DFT results

We ran PBEsol on Pb2ScTaO6 (lead scandium tantalum oxide) [P4/mmm] (remark: doubtful) and found that its electron band mass is 0.44 m₀.